Computed values

crystal & space group & case & functional & result \\
\hline
tetragonal Ba5Hf4S13 & #139 & (001) surface & r2SCAN+rVV10 & ionization potential 4.36 eV \\
triclinic Zr16Ta8CuC16 & #2 & spin polarization neglected & r2SCAN meta-GGA & formation energy -0.76 eV per atom \\